Calculated properties

tetragonal LaTi2Ir2 (space group #139), neutral Ir vacancy (VIr), 25-site supercell by DFT (r2SCAN) => density of states within about 0.4 eV of the Fermi energy 0.935 states/eV per atom
cubic Nb6CuPb (space group #200) by hybrid DFT (HSE06) => density of states within about 0.4 eV of the Fermi energy 0.937 states/eV per atom, formation energy referenced to the Pm-3n phases of Nb3Cu and Nb3Pb 63.08 meV/atom
monoclinic Ca3Mg2Ag (space group #12), neutral Mg-on-Ca antisite defect (MgCa) (next to 3 Ag, 6 Ca and 5 Mg), 36-site supercell by DFT-PBEsol => density of states within about 0.4 eV of the Fermi energy 0.756 states/eV per atom
LaRu2GeP (space group I4mm), neutral Ge-on-Ru antisite, 25-atom cell by hybrid DFT (HSE06) => density of states within about 0.4 eV of the Fermi energy 0.381 states/eV per atom
rhombohedral Mg4RhPd2Ag (space group #166), neutral Ag-on-Pd antisite defect (AgPd), 32-site supercell by DFT-PBEsol => density of states within about 0.4 eV of the Fermi energy 0.400 states/eV per atom
NiPo (space group P63/mmc), Zn substituting for Ni, 1 in 16 by r2SCAN+rVV10 => density of states within about 0.4 eV of the Fermi energy 0.607 states/eV per atom
monoclinic Ti4MoAl3 (space group #8), Pb incorporated on the Al sublattice (PbAl) (next to 4 Al, 2 Mo and 6 Ti), site fraction 1/15 by r2SCAN+SOC => density of states within about 0.4 eV of the Fermi energy 0.769 states/eV per atom
trigonal Ni2In3 (space group #164), W incorporated on the Ni sublattice (WNi), site fraction 1/12 by hybrid DFT (HSE06) => density of states within about 0.4 eV of the Fermi energy 0.309 states/eV per atom
hexagonal Zr6FeAl2 (space group #189), neutral Fe-on-Al antisite defect (FeAl), 27-site supercell by DFT (r2SCAN) => density of states within about 0.4 eV of the Fermi energy 1.052 states/eV per atom
orthorhombic Ti3SiO (space group #63), F incorporated on the O sublattice (FO), site fraction 1/6 by DFT-PBEsol => density of states within about 0.4 eV of the Fermi energy 0.560 states/eV per atom
PdIn (space group P6/mmm), Mg substituting for In (site 2 of 2), 1 in 18 by hybrid DFT (HSE06) => density of states within about 0.4 eV of the Fermi energy 0.340 states/eV per atom
AlB2-type zirconium diboride (space group #191), Ce incorporated on the Zr sublattice (CeZr), site fraction 1/8 by DFT (r2SCAN) => density of states within about 0.4 eV of the Fermi energy 0.275 states/eV per atom